Task: estimate the r2SCAN+D3(BJ) result for CdCl2-type CdBr2 (uniaxial ε_[11-20] = +4.5%, ε_⊥ = 0).
Answer: effective mass of electrons 0.30 m_0

Task: estimate the DFT-LDA result for Al4PAsSb2 (I-42m).
Answer: effective mass of electrons 0.15 m_0

Task: estimate the DFT (PBEsol) result for BeTe (F-43m) (+0.5% [111] uniaxial strain).
Answer: effective mass of electrons 0.34 m_0

Q: What does DFT-LDA give for Zn3CdO4 (Cm)?
A: The effective mass of electrons is 0.08 m_0.

Task: estimate the DFT (PBEsol) result for rock salt CaS (at a pressure of 4 GPa).
Answer: effective mass of electrons 0.38 m_0

Task: estimate the DFT (PBE) result for c-BAs (+1.5% (001) biaxial strain).
Answer: effective mass of electrons 0.31 m_0

Q: What does DFT (PBEsol) give for GaBP2 (P3m1) (+3.6% biaxial strain in the (0001) plane) (remark: doubtful)?
A: The effective mass of electrons is 0.36 m_0.

Q: What does DFT-LDA give for BeSO4 (I-4) (+2.4% biaxial strain in the (001) plane, other dimensions held)?
A: The effective mass of electrons is 0.62 m_0.

Task: estimate the GLLB-SC result for fluorite CdF2 (Fm-3m).
Answer: effective mass of electrons 0.47 m_0
Experimentally, it has an electron mass of 0.4 m_e.

Q: What does PBE+D3 give for rorisite (CaFCl) (P4/nmm)?
A: The effective mass of electrons is 0.64 m_0.

Task: estimate the DFT (PBEsol) result for Ga2AlN3 (P3m1) (+2% biaxial strain in the (0001) plane).
Answer: effective mass of electrons 0.19 m_0

Q: What does mBJ give for InRbSe2 (R-3m) (remark: doubtful)?
A: The effective mass of electrons is 0.45 m_0.

Q: What does rev-vdW-DF2 give for Ge2STe (R3m)?
A: The effective mass of electrons is 0.34 m_0.

Q: What does AM05 give for M'-YTaO4 (P2/c)?
A: The effective mass of electrons is 1.63 m_0.

Task: estimate the rev-vdW-DF2 result for rock salt CaO (-1.6% [111] uniaxial strain).
Answer: effective mass of electrons 0.55 m_0
Measurements on unstrained CaO (phase not stated) find an electron mass of 0.68 m_e (700 to 800 K, polaron, Hall mobility).

Task: estimate the DFT (PBEsol) result for moissanite-6H (SiC) (+3% [0001] uniaxial strain).
Answer: effective mass of electrons 0.67 m_0
In the lab, unstrained SiC (6H, P63mc) shows an electron mass of 0.69 m_e.

Task: estimate the RPBE result for Ca3NSb (Pm-3m) (+1.6% [001] uniaxial strain).
Answer: effective mass of electrons 0.19 m_0

Q: What does r2SCAN meta-GGA give for KTaO3 (Pm-3m)?
A: The effective mass of electrons is 0.42 m_0.
Experimentally, KTaO3 (Pm-3m) has an electron mass of 0.8 m_e (perovskite, density-of-states, Seebeck coefficient).

Task: estimate the DFT (PBEsol) result for Na2HgO2 (I4/mmm) (-4.5% biaxial strain in the (001) plane).
Answer: effective mass of electrons 0.57 m_0

Q: What does rev-vdW-DF2 give for BN (P-6m2) (-4.5% biaxial strain in the (0001) plane)?
A: The effective mass of electrons is 0.73 m_0.

Q: What does DFT-LDA give for wurtzite AlN (P63mc) (+1% biaxial strain in the (0001) plane)?
A: The effective mass of electrons is 0.31 m_0.

Task: estimate the DFT (PBEsol) result for PtHfSi (F-43m) (+1.2% (001) biaxial strain) (remark: doubtful).
Answer: effective mass of electrons 1.12 m_0

Task: estimate the DFT (PBEsol) result for GaB2N2P (P3m1) (fixed AlB2N2P cell).
Answer: effective mass of electrons 0.40 m_0

Q: What does SCAN give for Au3CsS2 (P-3m1)?
A: The effective mass of electrons is 0.36 m_0.